Crystal, Symmetry, Functional, Remark, Result
Li3Mn2Ga3O8 (lithium manganese gallium oxide), No. 6, r²SCAN+U, -, largest local moment 3.97 Bohr magnetons; spontaneous magnetization 0.00 T; magnetic energy difference ΔE = E_other − EFM (lowest-energy other order) -122 meV per magnetic atom
RuPO4, Cmcm, r²SCAN, -, largest local moment 0.60 Bohr magnetons; spontaneous magnetization 0.00 T; magnetic energy difference ΔE = E_other − EFM (lowest-energy other order) -6 meV per magnetic atom
gadolinium manganite, No. 62, r²SCAN+U+rVV10, -, largest local moment 6.85 Bohr magnetons; spontaneous magnetization 0.61 T; magnetic energy difference ΔE = E_other − EFM (lowest-energy other order) -12 meV per magnetic atom
RhIrO4, I41md, r²SCAN, the magnetic order is undecided, largest local moment 0.09 Bohr magnetons; spontaneous magnetization 0.05 T; Fermi-level spin polarization magnitude 8 %; magnetic energy difference ΔE = E_other − EFM (lowest-energy other order) 1 meV per magnetic atom